Computed values

Task: estimate the r²SCAN result for Fe3Ni [Fm-3m, #225] (at 12 GPa).
Answer: DOS within ~0.2 eV of E_F 0.726 states/eV per atom, average band velocity magnitude at E_F 3.303 10⁵ m/s, DOS spin polarization near E_F -65.13 % and largest atomic spin magnetic moment 2.871 μB

Task: estimate the GGA-PBEsol result for ScTaAl2 [Pmn21, #31] (-2% equibiaxial strain in (001)).
Answer: lattice parameter a 3.694 Å, b-axis length 7.312 Å, cell length c 5.319 Å, mass per unit volume 6.470 g/cm^3, average nearest-neighbor distance ⟨d_NN⟩ 2.612 Å and shortest Ta–neighbor distance in the first coordination shell 2.658 Å